Computed values

| Crystal | System | Theory | Remark | Result |
|---|---|---|---|---|
| Si3H8 adsorbed on hydroxylated α-Al2O3(0001), with 15.3 bridging OH per nm² | coverage 0.73 per nm², intact | r²SCAN+rVV10 | not checked against measurements | adsorption energy (negative if bound) -0.48 eV |
| SiMe3(OMe) adsorbed on dried amorphous SiO2, with strained, exposed Si and 1.4 free OH per nm² | molecularly adsorbed at 0.69 per nm² | CCSD(T)-corrected RPA+rSE//r²SCAN+rVV10 | not checked against measurements; one small patch, and a learned potential made the glass; the surface is metastable, as it has a lower form | adsorption energy (negative if bound) -1.47 eV |
| Hf(NMe2)4 adsorbed on chlorinated monoclinic HfO2(-111), with 2.3 terminal Cl and 6.9 bridging Cl per nm² | coverage 0.76 per nm², intact | r²SCAN+rVV10 | not checked against measurements | adsorption energy (negative if bound) -0.72 eV |
| iPrOH adsorbed on Si(111), with one H on each top Si atom | molecularly adsorbed at 0.87 per nm² | r²SCAN+rVV10 | not checked against measurements | adsorption energy (negative if bound) -0.26 eV |
| adsorbed cyclo[C(CH(CH$_3$)$_2$)CH$_2$CH$_2$C(CH$_3$)CHCH] on the Ru(10$\bar{1}$5) surface | - | r²SCAN+rVV10//rev-vdW-DF2 | the same calculation in rev-vdW-DF2 missed its lab check | adsorption energy (negative if bound) -3.80 eV; formation energy (against CH4(g) and H2(g)) 6.03 eV |